First-principles data

[r²SCAN+SOC] AlGa4InP6 [P3m1]: cell volume per atom = 21.2 Å3/atom
[MEAM (force field)] L12 NiPt3 [Pm-3m], applied [110]–[001] shear of +2.25% (remark: without LO-TO splitting): highest phonon wavenumber at q = 0 (without LO–TO splitting) = 213 1/cm
[PET-OMat-S (machine-learned potential)] ScGe [Cmcm]: cell volume per atom = 19.4 Å3/atom
[GGA-PBEsol] Mo2VSiC4 [P3m1] (remark: without LO-TO splitting): highest phonon wavenumber at q = 0 (without LO–TO splitting) = 817 1/cm
[HSEsol] FeAsTe [P2_1/c]: calculated E_gap = 1.65 eV
[SevenNet-l3i5 (machine-learned potential)] Ti2SiC [P4/mmm], [100] axis strained uniaxially by +0.5%: lowest ω_opt(Γ) (< 0 if imaginary) = -198.6 1/cm
[r²SCAN] AuCu4Hf [F-43m]: λ = 0.495, electron mean free path λ (300 K) = 4.415 nm
[DFT-LDA] Pt3SnZrSe10 [P3m1], at a pressure of 3 GPa: cell volume per atom = 20.2 Å3/atom
[GGA-PBEsol] KNbS3 [R-3]: calculated lowest direct bandgap = 1.272 eV
[GFN1-xTB (tight binding)] Al2GaAs3 [Immm] (remark: without LO-TO splitting): highest phonon wavenumber at q = 0 (without LO–TO splitting) = 242 1/cm
[r²SCAN] InAgMg2Se4 [I-42m], (100) plane strained biaxially by +1.5%, remaining dimensions unchanged: E_strain = 3.884 meV/atom, avg. in-plane stress (+ = tension) = 1.478 GPa
[optB86b-vdW] Zn3AuSr [I4mm] (remark: doubtful: it includes the strain energy of another functional's geometry): heat of formation = -0.40 eV/atom
[r²SCAN] MoHf2C3 [P3m1] (remark: without LO-TO splitting): highest phonon wavenumber at q = 0 (without LO–TO splitting) = 692 1/cm
[SevenNet-l3i5 (machine-learned potential)] Au3Hf2Mg [P4/mmm]: VRH shear modulus G = 17.27 GPa, VRH-averaged elastic modulus E = 49.21 GPa, C11 = 112.2 GPa, C12 = 100.3 GPa, C13 = 116.0 GPa, C33 = 149.3 GPa
[GGA-PBEsol] NaDyS2 [R-3m], +2% biaxial strain in the (11-20) plane: cell volume per atom = 22.7 Å3/atom
[r²SCAN] ordered InP0.75Sb0.25 [P3m1]: heat of formation = -0.29 eV/atom